AuRh on a-HfO2 by r2SCAN (remark: a learned potential made the glass; this method failed a lab check: effective work function on HfO₂) => effective work function 4.83 eV
Ir3Y on amorphous HfO2 by r2SCAN (remark: a learned potential made the glass; this method failed a lab check: effective work function on HfO₂) => effective work function 3.98 eV
IrLa on a-ZrO2 by r2SCAN (remark: a learned potential made the glass; this method failed a lab check: effective work function on HfO₂) => effective work function 3.61 eV
CoTa on a-HfO2 by r2SCAN (remark: a learned potential made the glass; this method failed a lab check: effective work function on HfO₂) => effective work function 3.90 eV
CdTa on a-SiO2 by r2SCAN (remark: a learned potential made the glass) => effective work function 3.67 eV, work function of the parted electrode 3.83 eV, unrelaxed work of separation 0.303 J/m²
Hf3Ga on a-HfO2 by r2SCAN (remark: a learned potential made the glass; this method failed a lab check: effective work function on HfO₂) => effective work function 3.61 eV
Mo on amorphous SiO2 by r2SCAN (remark: a learned potential made the glass) => effective work function 3.99 eV, work function of the parted electrode 4.00 eV, unrelaxed work of separation 1.75 J/m²
BiCu on amorphous ZrO2 by r2SCAN (remark: a learned potential made the glass; this method failed a lab check: effective work function on HfO₂) => effective work function 4.40 eV